DFT results

| crystal | space group | system | functional | theoretical band gap [eV] |
|---|---|---|---|---|
| ordered SnS1.5Se0.5 | No. 44 | -0.75% (001) biaxial strain | HSE06@PBE | 1.4 |
| ZrCl4 | P2/c | -2% uniaxial strain along [100] | HSE06@PBE | 5.2 |
| In5AlP6 | Cm | -1.5% uniaxial strain along [001] | HSE06@PBE | 1.6 |
| CoIn3 | No. 194 | - | WC | 0.0 |